Simulation summary

| Formula | Symmetry | Functional | Remark | Formation enthalpy [eV/atom] | observed |
|---|---|---|---|---|---|
| Hf2ZrTi2N5 | Cm | PET-OMat-S (machine-learned potential) | - | -1.78 | - |
| GaAlPSb | P3m1 | GGA-PBEsol | - | -0.17 | - |
| NbBiK₂O₆ | Fm-3m | GGA-PBEsol | - | -1.90 | - |
| SiO2 | I-4 | PBEsol+D3(BJ) | - | -2.88 | SiO2 (phase not stated): formation enthalpy -908.3 kJ/mol (298 K) |
| B2 GaCo | - | RPBE | - | -0.23 | formation enthalpy -71 kJ/mol (B2) |
| SnZnSe2 | P-6m2 | rev-vdW-DF2 | doubtful: it includes the strain energy of another functional's geometry | -0.37 | - |
| Pb₃Si₅ | Amm2 | GGA-PBEsol | - | 0.39 | - |
| lanthanum silver oxysulfide | I-4m2 | r²SCAN | doubtful: it includes the strain energy of another functional's geometry | -1.71 | - |